| Crystal | Symmetry | Case | Functional | Remark | Result | experiment |
|---|---|---|---|---|---|---|
| Cs2ZrO3 | Cmcm | - | r2SCAN | - | calculated smallest direct gap 4.44 eV | - |
| BaSeS | C2/m | - | HSE06 | - | calculated smallest direct gap 2.41 eV | - |
| SrZn<sub>2</sub>O<sub>3</sub> | Immm | - | HSE06 | - | calculated smallest direct gap 3.65 eV | - |
| Tl<sub>2</sub>Ca<sub>3</sub>O<sub>6</sub> | C2/m | - | r2SCAN | - | calculated smallest direct gap 1.74 eV | - |
| LaTeI | Pmmn | - | HSE06 | - | calculated smallest direct gap 2.56 eV | - |
| Na<sub>2</sub>MgCl<sub>4</sub> | Pbam | - | r2SCAN | - | calculated smallest direct gap 5.80 eV | - |
| ZrF<sub>4</sub> (zirconium tetrafluoride) | P2<sub>1</sub>/c | - | r2SCAN | - | calculated smallest direct gap 6.33 eV | - |
| Sr(OH)2 | Pnma | - | HSE06 | - | calculated smallest direct gap 6.17 eV | - |
| K4CaI6 | R-3c | - | r2SCAN+rVV10 | - | calculated smallest direct gap 4.45 eV | - |
| TlInBr4Cl2 | C2/m | - | HSE06 | - | calculated smallest direct gap 2.73 eV | - |
| Zn2HfTiN4 | Cm | - | HSE06+D3 | - | calculated smallest direct gap 2.69 eV; crystal density 7.76 g/cm3 | - |
| BaInGeH | P3m1 | - | r2SCAN+rVV10 | - | calculated smallest direct gap 0.62 eV | - |
| NiInAsO<sub>6</sub> | P-31c | - | HSE06 | - | calculated smallest direct gap 3.14 eV | - |
| AgGaTeS | Cc | - | HSE06 | - | calculated smallest direct gap 1.63 eV | - |
| CsAlH<sub>4</sub> (cesium aluminum hydride) | I4<sub>1</sub>/amd | - | HSE06 | - | calculated smallest direct gap 5.56 eV | - |
| BaSm<sub>2</sub>PtO<sub>5</sub> | P4/mbm | - | HSE06 | 4f levels left out | calculated smallest direct gap 4.01 eV | - |
| brown phase BaNd<sub>2</sub>CuO<sub>5</sub> | - | - | HSE06 | 4f levels left out | calculated smallest direct gap 3.85 eV | - |
| HgPtV<sub>2</sub>O<sub>8</sub> | C2/m | - | HSE06 | - | calculated smallest direct gap 3.53 eV | - |
| Sr<sub>3</sub>H<sub>2</sub>(BH<sub>4</sub>)<sub>2</sub>F<sub>2</sub> | P-1 | - | r2SCANh | - | calculated smallest direct gap 4.27 eV; crystal density 2.97 g/cm3 | - |
| MgTeO<sub>4</sub> | Cmmm | - | HSE06 | - | calculated smallest direct gap 2.80 eV | - |
| KSbO3 | R-3 | - | HSE06+D3 | - | calculated smallest direct gap 5.13 eV; crystal density 4.67 g/cm3; energy above the convex hull of competing phases 6 meV atom⁻¹ | - |
| Li<sub>3</sub>AlS<sub>3</sub> | C2/c | - | HSE06 | - | calculated smallest direct gap 5.26 eV | - |
| MgSiO3 | P-1 | - | r2SCAN | - | calculated smallest direct gap 5.58 eV | MgSiO3 (enstatite, Pbca): band gap 8.8 eV (300 K, normal-incidence specular reflectance) |
| InAl<sub>3</sub>N<sub>4</sub> | Pm | - | r2SCAN | - | calculated smallest direct gap 2.60 eV | - |
| KSO<sub>3</sub>Cl (potassium chlorosulfate) | P2<sub>1</sub>/m | - | HSE06 | - | calculated smallest direct gap 6.30 eV | - |
| BaSnPoO<sub>6</sub> | P312 | - | HSE06 | - | calculated smallest direct gap 3.19 eV | - |
| LiSrSF | P4/nmm | - | HSE06 | - | calculated smallest direct gap 4.69 eV | - |
| Ce<sub>4</sub>H(NH<sub>2</sub>)<sub>3</sub>N<sub>4</sub> | Pm | no spin | r2SCAN+rVV10 | - | calculated smallest direct gap 1.46 eV | - |
| Ba11Te3Se6F4 | R-3m | - | HSE06 | - | calculated smallest direct gap 2.51 eV | - |
| Cs<sub>2</sub>CuNbTe<sub>4</sub> | C2 | - | HSE06 | - | calculated smallest direct gap 1.84 eV | - |
| Mg<sub>2</sub>IrH<sub>7</sub> | R-3m | - | r2SCAN | - | calculated smallest direct gap 3.63 eV | - |
| monoclinic yttrium oxyhydroxide | - | - | HSE06 | - | calculated smallest direct gap 5.84 eV | - |